Formula & Symmetry & Method & Electron effective mass [m_0] \\
\hline
SrAcAl3O7 & Cmm2 & r2SCAN meta-GGA & 0.42 \\